Simulation summary

According to HSE12s, Hf4RuAlC2 (P-6m2) has a density of states within about 0.2 eV of the Fermi level of 0.440 states/eV per atom. At the rev-vdW-DF2 level, SbH (Ama2) shows a lowest optical phonon at the zone centre (negative if imaginary) of 42.49 cm⁻¹.